First-principles data

According to DFT (r2SCAN), the (011) face of CoPd<sub>5</sub>Si<sub>2</sub> [#2] has a surface energy of 1.46 J/m2.
According to r2SCAN+U, the (110) face of CrFe<sub>3</sub>O<sub>6</sub> [#206] has a surface energy of 1.42 J/m2.
At the DFT (r2SCAN) level, the (130) face of HfOTi<sub>2</sub> [#65] shows a surface energy of 2.30 J/m2.
At the DFT (r2SCAN) level, the (10-11) face of C<sub>2</sub>Re<sub>2</sub>W [#194] shows a surface energy of 3.74 J/m2.
At the DFT (r2SCAN) level, the (11-23) face of AgNiO<sub>3</sub> [#148] shows a surface energy of 1.14 J/m2.
According to r2SCAN+rVV10, the (0001) surface of Ge2Sb2S5 [P-3m1] has a surface energy of 0.14 J/m2.
According to DFT (r2SCAN), the (0001) face of NO<sub>3</sub>ScY<sub>2</sub> [#160] (remark: may be polar) has a surface energy of 1.37 J/m2.
According to DFT (r2SCAN), the (001) face of As<sub>4</sub>CoFe<sub>3</sub>Li<sub>4</sub> [#111] has a surface energy of 0.41 J/m2.
At the DFT (r2SCAN) level, the (110) face of H<sub>3</sub>Mo<sub>2</sub>Re<sub>2</sub> [#55] shows a surface energy of 2.50 J/m2.
According to r2SCAN+U, the (001) surface of K3Cu2O5 [Cmmm] has a surface energy of 0.32 J/m2.
At the DFT (r2SCAN) level, the (10-14) surface of Na6Cd2O2(O2)3 [R3m] (remark: may be polar) shows a surface energy of 0.77 J/m2.
At the DFT (r2SCAN) level, the (110) surface of CsBC2O6 [I-42d] shows a surface energy of 0.36 J/m2.